Computed values

Compound	Space group	Functional	Density of states within about 0.2 eV of the Fermi level [states/eV per atom]
MoTaSe4	P-6m2	vdW-DF-cx	0.447